AuAl2 (purple plague) (space group Fm-3m), Fe replacing Al; r²SCAN; partial charge on iron from Bader analysis 0.67 e; Fe site moment, m(Fe) 3.32 μB; relaxation volume -0.8 Å3; nearest Fe–Au separation 2.61 Å; nearest Fe–Al separation 2.98 Å